compound; space group; theory; result
Tl2ReOCl5; I4mm; r2SCAN+rVV10; "O 2p orbital occupancy per atom 4.4; occupied O 2p band center relative to the valence band maximum -5.63 eV; Cl 3p orbital occupancy per atom 5.3; occupied Cl 3p band center relative to the valence band maximum -3.48 eV"
Rb2PaPuO6; P4/mmm; DFT-r2SCAN; "minimum plutonium–oxygen bond distance d_min 2.14 Å; minimum protactinium–oxygen bond distance d_min 2.17 Å; minimum rubidium–oxygen bond distance d_min 3.03 Å"
LaIrSb; P-62m; DFT-r2SCAN; "average Bader volume per La atom 20.6 Å^3; average Bader volume per Ir atom 24.9 Å^3; average Bader volume per Sb atom 24.1 Å^3"
Ti6ZnGa2; C2/m; DFT-r2SCAN; "Ga 4p orbital occupancy per atom 2.7; occupied Ga 4p band center relative to the Fermi level -2.59 eV"